Calculated properties

At the harmonic transition-state theory on optB88-vdW//rev-vdW-DF2 level, the reaction CO* → C* + O* on Si-terminated NbSi2(10-12) precovered with 11.7 O per nm² (1.53 nm² cell) (remark: the same calculation in rev-vdW-DF2 missed its lab check on clean surfaces' barriers; the layer has a lower arrangement that the search missed; the surface itself rearranges; may include a further rebuilding of the surface; any barrier to entering the layer is left out) shows a log10 of the probability of reaction per impinging gas molecule at 300 °C, provided the layer does not block it of 0.0.

According to BEEF-vdW on rev-vdW-DF2 geometries, an ordered monolayer of the alcohol C12H26O (R-OH → RO* + H*, R = dodecyl, H* on a surface anion) on bare rutile GeO2(110) (4.2 molecules per nm², 3 per cell) (remark: not checked against measurements; sensitive to the slab's thickness; protons moved, so the layer isn't quite the equation's product) has an average reaction energy per adsorbate (uncoated surface and gas as reference, negative = favourable) of -1.54 eV.

At the HSE06 level, a silicon dangling bond bonded to three C with N substituted for the silicon atom, near the interface of SiO2 on 4H-SiC(11-20) (0.8 Å into the 4H-SiC from interface 2) (remark: one site in one model; this method missed its lab check) shows a Fermi-contact term A_iso for N-14, atom of highest spin density, q = +1 of 40.7 MHz.

At the r2SCAN level, chromium at the Σ5 (310)[001] symmetric tilt grain boundary in bcc molybdenum (one solute atom per 0.78 nm²) (remark: only its sign was checked against measurements) shows a ΔW_sep per solute atom (Rice-Wang), solute at the most stable site of either fracture surface, negative for embrittlement of -0.65 eV and a change in the Griffith work of interfacial separation due to the solute (most stable site on either fracture surface) of -0.13 J m-2.

According to r²SCAN+rVV10, an isolated He atom on unsupported monolayer WSe2 (1H phase) with one upper-surface Se vacancy (in its physisorption well on the upper side) has a guest height above the sheet's central plane of 4.10 Å, a lateral dist. to defect center of 0.11 Å, a q_Bader(He) of -0.01 e, a closest He···Se contact distance between guest and sheet of 3.86 Å, a closest He···W contact distance between guest and sheet of 4.39 Å and a maximal single-atom displacement in the host sheet of 0.00 Å.

According to PBEsol on HSE06 geometries, a complex of a N substitutional on O and a N substitutional on O in cassiterite (tin dioxide) (charge 0, spin 1, about C2h symmetry, nucleus: Sn with 5 O at 2.04 to 2.08 Å and 1 N at 2.11 Å, 2.11 Å from the atom with the most spin, mean of 4 alike) has a spin-up minus spin-down electron count in the atom's Voronoi cell of -0.005 electrons.

According to ωB97M-V//ωB97X-D3(BJ), the gas-phase formation of SiHCl2SiF3 and HF from SiF4 and SiH2Cl2 by silylation (remark: not checked against measurements) has a H(TS) − H(separated reactants) at 298 K on the singlet (S = 0) surface of 303.8 kJ/mol.

According to DD-RSH-CAM, Ru on Mg's site in MgZnO2 (Pmc21) (an ordered alloy) has a zero-phonon energy for hole capture at a centre of charge 0 of 4.03 eV, a Franck-Condon shift dFC for capture of a hole by a center of charge 0 of 1.14 eV, a mean phonon energy ħω for hole capture at q = 0 of 66 meV, a Huang–Rhys factor (lower bound) for hole capture in the 0 charge state of 17.2, a crossing-point barrier for nonradiative multiphonon hole capture by the center in charge state 0 of 1.84 eV and a luminescence peak if a centre of charge 0 captures a hole radiatively of 2.89 eV.

According to ωB97M-V/SMD//B3LYP-D4, silicon–oxygen bond rupture by F⁻ in water for the SiF3–OZr(OH)3 cluster representing zirconium silicate (3 further explicit waters, etchant at 1 mol/L, associative path) (remark: this method missed its lab check; the metal has fewer neighbors than in many solids, so may react far more easily than its film; the metal may hold too few waters; forms with a further bridge, which can be much lower, were left out) has a ΔG‡(25 °C, largest rise from reactants or any earlier minimum) of 38.7 kJ/mol and a log10(k_Eyring/s⁻¹) per bond at 25 °C with 1 mol/L etchant of 6.0.

According to LAK on r²SCAN geometries, an O atom (bonded to 2 In and 1 Ga at 1.85 to 2.11 Å) in In-Ga-O in the amorphous phase (In:Ga at. ratio 2:1) (defect-free, quenched sample 4) (remark: such values missed their lab check; a learned potential made the glass) has a ¹⁷O quadrupolar coupling constant C_Q of 3.91 MHz.

At the PBEsol ΔSCF on r²SCAN+rVV10 geometries level, a C atom (in C2H3O2; bonded to 2 O and C) of reacted acetic acid (split into C2H3O2 (on In) and H (on O)) on hydroxyl-terminated bixbyite In2O3(111) with 3.4 bridging OH groups per square nanometer (coverage 0.56 per nm²) (remark: other products may be lower; less sure, as electrons probably drifted into a level that the hole pulls down) shows a C 1s core ionization energy (relative to the vacuum level of the surface with no adsorbate, calibrated using one experimental peak) of 292.87 eV.

At the r²SCAN+rVV10 level, the band of the Mo-O stretch of O bonded to Mo (mixed with the Si-O stretch of O bonded to Mo and Si; the lower in wavenumber of 2 such; one mode per cell) at the reacting site after the step O-MoOCl3* + H → O-MoOCl2* + HCl (earlier: MoOCl4 binds at O-H and loses Cl as HCl) on α-cristobalite SiO2(101) with 4.9 single silanols per nm² (1.6 nm² cell) (remark: such values missed their lab check in r2SCAN+rVV10; the product may have lower forms) shows a harm. freq. of 1010 cm⁻¹ and a harmonic frequency of the deuterated isotopologue (D replacing H) of 1016 cm⁻¹.

According to r2SCAN, a complex of a Si substitutional on Hf and a F substitutional on O in HfZrO4 (HZO) (Pc) (polar orthorhombic phase, Hf and Zr in alternate (001) planes, charge +1, at a 3-fold site of O, C1 symmetry, local vibrational mode: the highest of 3) (remark: its lab check passed, but had no case like this) has a ²⁸Si→³⁰Si isotope shift of the harmonic frequency for the defect's Si atom of -14.6 cm⁻¹ and a harmonic wavenumber shift Δν for ¹⁸O-for-¹⁶O substitution at one oxygen atom 1.62 Å from the defect's silicon of -17.8 cm⁻¹.

At the r2SCAN level, manganese-doped InP (F-43m) with a dopant concentration of 6.1×10²⁰ atoms/cm³ (3.12% of the indium replaced) (periodic array of neutral dopants, at the undoped r2SCAN+rVV10 lattice, site symmetry -43m) (remark: not checked against measurements) shows an average bond length around Mn of 2.427 Å, a Mn offset from the regular lattice position of 0.00 Å, a mag. moment/dopant of 4 μB, a mean undoped-host bond length at the substitution site of 2.549 Å, a mean lattice strain Δa/a on cell relaxation of -0.201 % and a (Δa/a)/N_dopant of -3.28 Å3.

At the HSE06 level, a Sc substitutional on Hf in monoclinic hafnium oxide (charge +1, spin 1, about C1 symmetry, nucleus: O with 3 Hf at 2.05 to 2.20 Å, 4.03 Å from the atom with the most spin) (remark: a lower, rearranged state exists) shows a smallest-magnitude principal value of the ¹⁷O hyperfine tensor of -0.85 MHz, an intermediate-magnitude principal value of the ¹⁷O hyperfine tensor of -1.18 MHz, a largest-magnitude principal value of the ¹⁷O hyperfine tensor of -26.9 MHz and a core spin-polarisation contribution to A_iso(¹⁷O) of 7.25 MHz.

At the PBEsol level, wurtzite Zn0.67Mg0.33O:Si with 2.08% cation-site substitution and 2.08% of cation sites vacant for charge compensation (stress-free, one quasi-random Zn30Mg16SiO48 cell) (remark: not checked against measurements) shows a lattice parameter a of 3.245 Å and a lattice constant c of 5.168 Å.

According to PBEsol on HSE06 geometries, interstitial Co in alpha-Al2O3 (R-3c) (charge +2, spin 3/2, about Ci symmetry, nucleus: Al with 6 O at 1.83 to 2.03 Å, 3.69 Å from the atom with the most spin, mean of 2 alike) (remark: the isotropic part lacks core polarization) has an isotropic component of the aluminum-27 hyperfine interaction of 2.49 MHz and an axial part b of the aluminum-27 hyperfine interaction (A∥ = A_iso + 2b) of 0.57 MHz.

At the HSE06 ΔSCF level, an N atom (bonded to 2 Si at 1.67 to 1.73 Å and 1 Al at 1.85 Å; bonded to the added Al; 2.9 Å into the amorphous Si3N4 from the interface) at a Si dangling bond (backed by three N) with Al in place of the Si (charge -3; spin moment 1 μB; 2.1 Å into the amorphous Si3N4 from the interface) in a stack of SiO2 on Si3N4 (remark: atoms' shifts narrowly missed their lab check; one small model of the interface; the mean of any spin-split line) shows a defect-induced shift in the N 1s binding energy of the same atom of -2.78 eV.

At the HSE06 level, As on Ga's site near the interface of Al2O3 on As-terminated In0.5Ga0.5As(001) (5.5 Å into the In0.5Ga0.5As from interface 1, the upper As-terminated (001) face of In0.5Ga0.5As against Al2O3) (remark: one site in one model; shallow levels aren't counted) shows an equilibrium trap charge state with the Fermi level at Ev of In0.5Ga0.5As of 2 e and a charge state with the lowest formation energy for EF at the CBM of In0.5Ga0.5As of 0.00 e.

According to LC-ωPBE-D3(BJ)/SMD//B3LYP-D4, the rupture of the Si–N linkage of Si(NH2)3–NHSi(OH)3 (a molecular model of silicon nitride) by HF and H3O⁺ acting together in water (3 further explicit waters, etchant at 1 mol/L, its parts already together, associative path) (remark: this method missed its lab check; in ωB97M-V/SMD it lies below a neighboring minimum, so is no barrier from that side) has a fourth transition-state free energy with respect to infinitely separated reactants (2 hydrogen transfers, 25 °C) of -112.1 kJ/mol and a relative Gibbs energy of transition state 6 (separated reactants = 0), H transfer, 25 °C of -143.0 kJ/mol.

At the r2SCAN level, an O vacancy with added 2 H near the interface of SiO2 on Si0.75Ge0.25(110) strained to Si (0.3 Å into the amorphous SiO2 from interface 1) (remark: one site in one model; a metastable level in HSE06; the passivant doesn't stay bonded at the defect; the same calculation in HSE06 missed its lab check) shows a (+2/+1) charge transition level above the VBM of Si0.75Ge0.25 of 0.20 eV.

At the G0W0@ωB97X-D3(BJ)//ωB97X-D3(BJ) level, gaseous AlMe2(CH2Ph) (name: (benzyl)dimethylaluminium) (remark: not checked against measurements) shows a binding energy of the occupied level numbered 2 from the HOMO, degenerate sets counted once of 9.2 eV, a binding energy of the occupied level numbered 3 from the HOMO, degenerate sets counted once of 10.1 eV, a binding energy of the occupied level numbered 4 from the HOMO, degenerate sets counted once of 10.4 eV, a binding energy of the occupied level numbered 5 from the HOMO, degenerate sets counted once of 12.0 eV, a binding energy of the occupied level numbered 6 from the HOMO, degenerate sets counted once of 12.3 eV and a binding energy of the occupied level numbered 7 from the HOMO, degenerate sets counted once of 13.5 eV.

According to HSE06 on r²SCAN geometries, an O atom (bonded to 1 In and 2 Ga; 3.40 Å from the defect) at interstitial H (charge +1; as a hydroxyl; nearest metals Ga at 2.4 Å, In at 2.8 Å, Ga at 2.8 Å, Ga at 3.0 Å and In at 3.1 Å) in amorphous 1:4:1 indium-gallium-zinc oxide (remark: such values missed their lab check; a learned potential made the glass) has a ¹⁷O quadrupolar coupling constant C_Q of 5.57 MHz.

According to ωB97M-V//r²SCAN+rVV10, H2O2 adsorbed on Si(110), with one H on each top Si atom (coverage 0.80 per nm², reacted: split into 2 × OH (on Si), 1 O-O bond opened) (remark: not checked against measurements; other products may be lower) has an adsorption energy with surface reaction, referenced to the gas-phase molecule (exothermic negative) of -4.54 eV.

According to r²SCAN-D4/SMD//B3LYP-D4, OH⁻-induced Si–Si cleavage of SiH2F-SiH3 in water (cluster model for Si) (3 further explicit waters, etchant at 1 mol/L, associative path) (remark: this method missed its lab check; the change with temperature is unreliable; rough, as its top isn't a saddle) has a log10(k_Eyring/s⁻¹) per bond at 80 °C with 1 mol/L etchant of 7.0.

According to r²SCAN+rVV10 with HSE06 band edges, Ge on Sb's site in BiSbTe3 (P2/m) (an ordered alloy, in the growth that favours it most, with chemical potentials relative to the elements of -0.26 eV for Ge and -0.33 eV for Sb) (remark: an unsure finite-size correction; not checked against measurements) has a formation energy at the VBM for charge state -1 of 0.42 eV and a defect formation energy at mid-gap of 0.12 eV.

According to harmonic transition-state theory on r²SCAN+rVV10//rev-vdW-DF2, the reaction HCl* → Cl* + H* on Al-terminated γ-TiAl(110) precovered with 11.0 Cl per nm² (1.37 nm² cell) (remark: the same calculation in rev-vdW-DF2 missed its lab check on clean surfaces' barriers; the layer has a lower arrangement that the search missed; the surface itself rearranges; counts from the reactant's rearranged layer; the top may be too high, as its layer is in a higher form than the reactant's; may include a further rebuilding of the surface; the layer is metastable; the slab's lower magnetic state isn't used) has a log10 of the probability of reaction per impinging gas molecule at 300 °C, provided the layer does not block it of -20.3.

At the PBE0-D3(BJ)/SMD//B3LYP-D4 level, In–N bond cleavage in InF2(H2O)-NHIn(OH)2(H2O) (a cluster model of InN) by F⁻ in aqueous solution (3 further explicit waters, etchant at 1 mol/L, a path on which the metal first binds the new group) (remark: this method missed its lab check; includes the metal's uptake of water; the metal may hold too few waters; forms with a further bridge, which can be much lower, were left out) shows a free energy of the pre-reaction complex with respect to the isolated reactants at 25 °C of -26.6 kJ/mol, a ΔG‡(TS1) vs. separated reactants (In–F formation, 25 °C) of 2.3 kJ/mol, a ΔG(separated reactants → intermediate) at 25 °C, with the bond still intact and a new ligand other than water on the metal of -34.4 kJ/mol, a Gibbs free energy of TS2 (In–N bond cleavage) relative to the separated reactants at 25 °C of 39.8 kJ/mol and a G(product complex) − G(separated reactants) at 25 °C of -36.6 kJ/mol.

According to DD-PBE0 on r²SCAN geometries, an Ru atom dissolved interstitially in amorphous La2Hf2O7 (charge 0, mean over cells) (remark: not checked against measurements; a learned potential made the glass) has an Em (10 Å, from lowest-energy site) of 2.56 eV.

At the PBEsol on r²SCAN geometries level, Sb migration by the vacancy mechanism in RhAl (Pm-3m) (on Al's site, paired with a vacancy of Al) (remark: not checked against measurements; an upper bound; activation energies built on it missed their lab check) shows a migration barrier in all three dimensions of 2.25 eV and a highest saddle-point energy for solute jumps, relative to the most stable solute–vacancy pair of 2.22 eV.

According to rev-vdW-DF2 on r²SCAN+rVV10 geometries, the reaction Si-H + H2 → Si-H + H2 of one molecule with one Si-H bond in Si-rich hydrogenated amorphous silicon nitride (a-SiN:H, 13 at.% H, Si52N56H16 supercell) (at one 1.48 Å bond picked as typical, with the attacked Si bonded to 1 H and 3 N, and the leaving H to 1 Si) (remark: not checked against measurements; the glass is a bond-switching model) has a ΔE(free molecule + empty glass → pre-reaction complex) of -0.09 eV.

At the transition-state theory on rev-vdW-DF2//r²SCAN+rVV10 level, the reaction Zn(C2H5)2(g) → ZnC2H5* + C2H5* (dissociative adsorption; ZnC2H5 goes to the As atom and C2H5 to the Ga atom) at two top atoms that face each other across a trough (bare Ga and bare As) on clean GaAs(110) (1.35 nm² cell) (remark: r2SCAN+rVV10 missed its lab check on barriers) shows a log₁₀ of the first-order rate constant for reaction from the adsorbed state, in s⁻¹, at 400 °C of 12.2.